Simulation summary

r²SCAN+rVV10 predicts that the band of the Hf-Cl stretch of Cl bonded to Hf (one mode per cell) at the reacting site after the step O-HfCl3* + H2 → O-HfHCl2* + HCl (earlier: HfCl4 binds at O-H and loses Cl as HCl) on hydroxylated α-cristobalite SiO$_{2}$(101) (single silanols, 4.9 OH/nm²) (simulation cell of 1.6 nm²) (remark: the product may have lower forms) has a mean bond distance of the stretching bonds of 2.319 Å and a bond-projected interatomic force constant in Cartesian coordinates of 14.4 eV/Å².
rev-vdW-DF2 predicts that the band of the Si-H stretch of SiH bonded to B, C and two Si (one mode per cell) at the reacting site after the step BH3(g) → BH2* + H* (at the two atoms of one dimer (bare Si and bare C)) on Si(001)-2×1 surface without adsorbates (simulation cell of 2.4 nm²) (remark: the product may have lower forms) has a mean bond distance of the stretching bonds of 1.518 Å.
PBEsol predicts that the band of the symmetric Ti-F stretch of F bonded to three Ti (mixed with the motion of the slab's own bonds; the lower in wavenumber of 2 such; 11 modes per cell) on TiN(111), with a full layer of F in the places of the next N (simulation cell of 0.9 nm²) (remark: an idealized termination) has a mean bond distance of the stretching bonds of 2.132 Å.
PBEsol predicts that the band of the Ge-S stretch of SH bonded to Ge (2 modes per cell) at the reacting site after the step S-H* + Hf(NMe2)4 → S-Hf(NMe2)3* + HNMe2 on dimerized Ge(100)-(2×1) slab with one Ge–SH and one Ge–H bond per dimer (all Ge–SH on the same side of the row) (simulation cell of 1.3 nm²) (remark: the product may have lower forms) has a mean bond distance of the stretching bonds of 2.248 Å.
rev-vdW-DF2 predicts that the band of the C-C stretch of CH3 bonded to C (mixed with the rock of CH3 bonded to C; the highest in wavenumber of 4 such; 2 modes per cell) at the reacting site after the step SiH3(NiPr2) → SiH3* + NiPr2* on bare Ru(0001) surface (simulation cell of 1.0 nm²) (remark: the product may have lower forms) has a mean bond distance of the stretching bonds of 1.534 Å.
r²SCAN+rVV10 predicts that the band of the O-H stretch of hydrogen-bonded OH bonded to three Al (one mode per cell) at the reacting site before the step O-H* + HfCl4 → O-HfCl3* + HCl on OH-terminated amorphous Al$_{2}$O$_{3}$ (7.2 OH nm⁻²) (simulation cell of 1.1 nm²) (remark: one small patch, and a learned potential made the glass; other bonds also changed, which the equation doesn't show) has a mean bond distance of the stretching bonds of 1.053 Å, a bond-projected interatomic force constant in Cartesian coordinates of 17.4 eV/Å² and a H···O hydrogen bond distance of 1.47 Å.
r²SCAN+rVV10 gives the band of the symmetric C-H stretch of CH3 bonded to C (2 modes per cell) at the reacting site before the step O-H* + O-SiH2(NEt2)* → (O)2SiH2* + HNEt2 (earlier: SiH2(NEt2)2 binds at O-H and loses NEt2 as HNEt2) on OH-terminated amorphous InGaZnO$_{4}$ (6.9 OH nm⁻²) (simulation cell of 1.2 nm²) (remark: one small patch, and a learned potential made the glass) a mean bond distance of the stretching bonds of 1.093 Å and a bond-projected interatomic force constant in Cartesian coordinates of 29.8 eV/Å².
rev-vdW-DF2 predicts that the band of the antisymmetric Pt-C stretch of CH3 bonded to Pt (one mode per cell) at the reacting site after the step Pt(MeCp)Me3 → C9H15Pt* + H* (Pt(MeCp)Me3 dissociates at a C-H bond of the ring's methyl) on Ir(111) with 0.25 ML of O in fcc hollows, (2×2) (simulation cell of 1.0 nm²) (remark: the product may have lower forms) has a mean bond distance of the stretching bonds of 2.064 Å.
rev-vdW-DF2 gives the band of the antisymmetric Cu-N stretch of N bonded to two C and two Cu (mixed with the skeletal bend at N bonded to two C and two Cu; one mode per cell) at the reacting site after the step SiMe3(NMe2) → SiMe3* + NMe2* on bare Cu(100) surface (simulation cell of 1.0 nm²) (remark: the product may have lower forms) a mean bond distance of the stretching bonds of 2.008 Å.
PBEsol predicts that the band of the antisymmetric W-C stretch of C bonded to O and three W (one mode per cell) at the reacting site after the step Ru(dmbd)(CO)3 → Ru(dmbd)(CO)2* + CO* (dmbd = 2,3-dimethylbutadiene) on bare W(110) (1.1 nm² cell) (remark: the product may have lower forms) has a mean bond distance of the stretching bonds of 2.071 Å.
r²SCAN+rVV10 predicts that the band of the Hf-O stretch of O bonded to Hf and Si (mixed with the skeletal bend at Si bonded to two C, N and O; one mode per cell) at the reacting site after the step O-H* + SiMe2(NMe2)2 → O-SiMe2(NMe2)* + HNMe2 on hydroxyl-terminated monoclinic HfO$_{2}$($\bar{1}$11) with 2.3 terminal and 2.3 bridged OH per nm² (simulation cell of 1.3 nm²) (remark: the product may have lower forms) has a mean bond distance of the stretching bonds of 2.043 Å and a bond-projected interatomic force constant in Cartesian coordinates of 10.2 eV/Å².
rev-vdW-DF2 gives the band of the antisymmetric N-H stretch of weakly hydrogen-bonded NH2 bonded to Si (one mode per cell) at the reacting site after the step N-H* + HfCl4 → N-HfCl3* + HCl on β-Si3N4(10-10) with 4.5 NH2 and 4.5 NH per nm² (1.3 nm² cell) (remark: the product may have lower forms) a mean bond distance of the stretching bonds of 1.027 Å.
PBEsol predicts that the band of the antisymmetric Rh-N stretch of NH2 bonded to two Rh (2 modes per cell) at the reacting site after the step N2H4 → NH2* + NH2* (N2H4 dissociates at its N-N bond) on bare Rh(111) (1.0 nm² cell) (remark: the product may have lower forms) has a mean bond distance of the stretching bonds of 2.045 Å.
r²SCAN+rVV10 gives the band of the Si-O stretch of OH bonded to Si (the lower in wavenumber of 2 such; 3 modes per cell) at the reacting site after the step O-H* + Hf(NMe2)4 → O-Hf(NMe2)3* + HNMe2 on OH-terminated 4H-SiC(0001) (one OH per surface Si atom) (simulation cell of 1.0 nm²) (remark: an idealized termination; the product may have lower forms) a mean bond distance of the stretching bonds of 1.652 Å and a bond-projected interatomic force constant in Cartesian coordinates of 23.4 eV/Å².
r²SCAN+rVV10 predicts that the band of the Mo-N stretch of NH2 bonded to Mo and N (mixed with the skeletal bend at NH bonded to two Mo and N; one mode per cell) at the reacting site after the step N2H4 → NHNH2* + H* (N2H4 dissociates at a bond to H) on Mo(110), with half a layer of O in threefold hollows (2×1) (1.1 nm² cell) (remark: the product may have lower forms) has a mean bond distance of the stretching bonds of 2.284 Å, a bond-projected interatomic force constant in Cartesian coordinates of 4.4 eV/Å² and a weight of the assigned motion in the band of 36 %.
rev-vdW-DF2 gives the band of the antisymmetric Si-C stretch of CH3 bonded to Si (mixed with the rock of CH3 bonded to Si; 2 modes per cell) at the reacting site after the step O-H* + SiMe3(NMe2) → O-SiMe3* + HNMe2 on OH/H-terminated AlN(10$\bar{1}$0) (one OH on each surface Al, one H on each surface N) (simulation cell of 0.9 nm²) (remark: the product may have lower forms) a mean bond distance of the stretching bonds of 1.879 Å.
r²SCAN+rVV10 predicts that the band of the antisymmetric Si-C stretch of CH3 bonded to Si (2 modes per cell) at the reacting site after the step C-H* + SiMe3(NMe2) → C-SiMe3* + HNMe2 on diamond(111), with one H on each top C atom (0.9 nm² cell) (remark: the product may have lower forms) has a mean bond distance of the stretching bonds of 1.897 Å and a bond-projected interatomic force constant in Cartesian coordinates of 12.7 eV/Å².